First-principles data

Calculations on NbV3Fe4Sb4 in P-43m, No. 215 with r2SCAN+rVV10 (remark: doubtful: it includes the strain energy of another functional's geometry) yield an alloy formation enthalpy from the F-43m parent compounds NbFeSb and VFeSb of 12.86 meV per atom.